First-principles data

With DFT-r2SCAN, we obtain for a neutral carbon vacancy (next to 1 Cr and 5 Nb) in Nb2WCrC2 in P4mm, tetragonal (24 atoms per supercell) a mean outward displacement of first-shell atoms from the defect site of 0.040 Å and a maximum host-atom displacement of 0.145 Å. With DFT-r2SCAN, we obtain for neutral antisite magnesium on the copper sublattice in SrMgCu2 in P6_3/mmc, hexagonal (32 atoms per supercell) a mean outward displacement of first-shell atoms from the defect site of 0.051 Å and a maximum host-atom displacement of 0.155 Å.